DFT results

| Formula | Space group | Case | measured | Theory | Result |
|---|---|---|---|---|---|
| Hf4AuGa | No. 97 | - | - | HISS | density of states within about 0.2 eV of the Fermi energy 0.897 states/eV per atom |
| Fe2Si (diiron silicide) | No. 164 | +2.25% shear strain between [0001] and [11-20] | - | LDA (VWN) | density of states within about 0.2 eV of the Fermi energy 0.653 states/eV per atom; spin polarization ratio near the Fermi energy 39.74 %; largest on-site spin moment 2.435 μ_B |
| PdCoIn2 | No. 225 | - | - | r²SCAN | density of states within about 0.2 eV of the Fermi energy 0.261 states/eV per atom; mean magnitude of the group velocity on the Fermi surface 9.128 10⁵ m/s; spin polarization ratio near the Fermi energy -4.47 %; largest on-site spin moment 1.649 μ_B |
| Ta2NbRu | No. 123 | -2.25% biaxial strain in the (100) plane | - | GGA-PBEsol | density of states within about 0.2 eV of the Fermi energy 0.516 states/eV per atom; mean magnitude of the group velocity on the Fermi surface 5.538 10⁵ m/s; total energy per atom referenced to zero strain 19.00 meV/atom; average in-plane stress (σxx + σyy)/2 (tensile > 0) -8.746 GPa |
| Ti3Zn2In | No. 65 | - | - | r²SCAN | density of states within about 0.2 eV of the Fermi energy 0.509 states/eV per atom; spin polarization ratio near the Fermi energy 17.01 %; largest on-site spin moment 0.915 μ_B |
| Ni5SiAs | No. 123 | -0.5% uniaxial strain along [001] | - | HSE | density of states within about 0.2 eV of the Fermi energy 0.397 states/eV per atom; total energy per atom referenced to zero strain 0.092 meV/atom; uniaxial stress (tension positive) -0.548 GPa |
| bcc elemental sodium | - | - | plasma energy = 5.71 eV (bcc, optical) | r²SCAN | density of states within about 0.2 eV of the Fermi energy 0.442 states/eV per atom; mean magnitude of the group velocity on the Fermi surface 11.21 10⁵ m/s; Drude plasma energy ħω_p averaged over directions 6.122 eV; product of resistivity and electron mean free path, averaged over directions 14.26 10⁻¹⁶ Ω m² |
| Ba2CdIn | No. 225 | on the lattice of Ba2ZnIn | - | GGA-PBEsol | density of states within about 0.2 eV of the Fermi energy 0.693 states/eV per atom; mean magnitude of the group velocity on the Fermi surface 5.179 10⁵ m/s |
| SrMgZnAl2 | No. 44 | - | - | r²SCAN | density of states within about 0.2 eV of the Fermi energy 0.365 states/eV per atom; Drude plasma energy ħω_p averaged over directions 5.113 eV; product of resistivity and electron mean free path, averaged over directions 15.49 10⁻¹⁶ Ω m² |
| Ni2AuAg | No. 225 | - | - | LDA | density of states within about 0.2 eV of the Fermi energy 1.425 states/eV per atom; mean magnitude of the group velocity on the Fermi surface 1.873 10⁵ m/s; spin polarization ratio near the Fermi energy -22.25 %; isotropic shear modulus μ (Hill approximation) 46.89 GPa; E_Hill 130.4 GPa; C11 211.2 GPa |
| PbGe2 | No. 164 | - | - | HSE | density of states within about 0.2 eV of the Fermi energy 0.095 states/eV per atom |
| TiTaNbIr | No. 216 | -0.5% biaxial strain in the (001) plane | - | LDA | density of states within about 0.2 eV of the Fermi energy 0.748 states/eV per atom; mean magnitude of the group velocity on the Fermi surface 3.681 10⁵ m/s |
| ScZr3Al2 | P-4m2 | on the lattice of ScZr3Sn2 | - | HSE | density of states within about 0.2 eV of the Fermi energy 0.590 states/eV per atom |
| ZrAgAl | No. 187 | - | - | BLYP | density of states within about 0.2 eV of the Fermi energy 0.741 states/eV per atom; mean magnitude of the group velocity on the Fermi surface 3.321 10⁵ m/s; isotropic shear modulus μ (Hill approximation) 46.30 GPa; E_Hill 119.7 GPa; C11 165.9 GPa; C12 66.54 GPa |
| Ba2Zn2SnAs | No. 187 | - | - | HSE | density of states within about 0.2 eV of the Fermi energy 0.663 states/eV per atom |
| Mo4GaC2As | No. 187 | - | - | LDA | density of states within about 0.2 eV of the Fermi energy 0.608 states/eV per atom |
| Ti2W2CN3 | Pmm2 | - | - | r2SCAN+SOC | density of states within about 0.2 eV of the Fermi energy 0.258 states/eV per atom |
| Au2GaSb | No. 160 | - | - | r²SCAN | density of states within about 0.2 eV of the Fermi energy 0.341 states/eV per atom; mean magnitude of the group velocity on the Fermi surface 10.49 10⁵ m/s; Drude plasma energy ħω_p averaged over directions 7.142 eV; ħω_p,ab 7.325 eV; ωp ∥ c 6.761 eV; product of resistivity and electron mean free path, averaged over directions 10.91 10⁻¹⁶ Ω m² |
| Hf3NbCN3 | No. 156 | - | - | HSE | density of states within about 0.2 eV of the Fermi energy 0.190 states/eV per atom |
| HfAu5Al4 | No. 123 | - | - | r2SCAN+SOC | density of states within about 0.2 eV of the Fermi energy 0.385 states/eV per atom |
| Mn5Si | No. 65 | - | - | PBEsol+SOC | density of states within about 0.2 eV of the Fermi energy 1.209 states/eV per atom; largest on-site spin moment 2.187 μ_B; largest orbital moment magnitude on any atom 0.008 μ_B |
| ScHfRuFe | No. 216 | - | - | r²SCAN | density of states within about 0.2 eV of the Fermi energy 0.686 states/eV per atom; mean magnitude of the group velocity on the Fermi surface 4.479 10⁵ m/s |
| TaN2F4 | P-1 | -1.5% uniaxial strain along [001] | - | MVS | density of states within about 0.2 eV of the Fermi energy 0.694 states/eV per atom |
| Ti2LiSb3 | P-4m2 | - | - | PBEsol+SOC | density of states within about 0.2 eV of the Fermi energy 0.763 states/eV per atom |